Computed values

## HfPdAl in F$\bar{4}$3m, constrained to the HfAuAl lattice
PET-OMat-S (machine-learned potential) results
longitudinal speed of sound in a polycrystal: 3.859 km/s
transverse speed of sound in a polycrystal: 1.270 km/s
elastic Debye temperature: 156.9 K